We ran PET-OMat-S (machine-learned potential) on CeRhCd2In3 [P-4m2] (+3% biaxial strain in the (100) plane) and found that its volume is 24.8 Å³/atom. When N2 Ta1 W1 [No. 123] is calculated with DFT (PBEsol), the D_calc is 15.91 g/cc, the mean nearest-neighbour (NN) spacing is 2.161 Å, the length of lattice vector a is 3.080 Å, the cell parameter along the c axis is 4.322 Å and the average W-site bond length (6 nearest neighbors) is 2.172 Å. When Ge3 Sb4 [No. 227] is calculated with optB88-vdW, the electronic DOS in a window of about ±0.4 eV centered on the Fermi energy is 0.719 states/eV per atom, the second-order elastic constant C11 is 42.25 GPa, the second-order elastic constant C12 is 40.98 GPa and the second-order elastic constant C44 is -1.60 GPa. When La1 Sc1 Te3 [No. 156] (cell parameters taken from LaAlTe3) is calculated with B3PW91, the calculated band gap Eg is 1.83 eV. When Co1 Pd1 [No. 187] (-0.75% uniaxial strain parallel to [0001]) is calculated with DFT (PBE), the volume is 13.4 Å³/atom. We ran DFT (PBEsol) on EuHfO2S [P4/mmm] (on the lattice of EuTiO2S) and found that its net magnetic moment μ is 1.40 μB per atom. When Al1 C1 Mo1 Ti1 [No. 164] (pressure: 2 GPa) is calculated with DFT (PBEsol), the electronic DOS in a window of about ±0.2 eV centered on the Fermi energy is 0.303 states/eV per atom. We ran r2SCAN meta-GGA on wurtzite Si0.5Ge0.5 and found that its mh* (harmonic average over directions) is 0.180 m_0. We ran PBE+U on Ag1 Co1 F11 Ti2 [No. 12] and found that its ΔHf is -3.10 eV per atom. We ran DFT (PBEsol) on DyAl2 [Fd-3m] and found that its max. atomic spin moment ms is 4.781 Bohr magnetons. Measurements on DyAl2 (Fd-3m) find an ordered moment of 9.5 μB (C15, for Dy, neutron diffraction). When Al4 In4 N5 P3 [No. 6] is calculated with PET-OMat-S (machine-learned potential), the bulk modulus B is 105 GPa. We ran DFT (PBE) on Ge3 Ho2 Mn1 [No. 191] and found that its length of lattice vector a is 8.426 Å and its cell parameter along the c axis is 3.919 Å.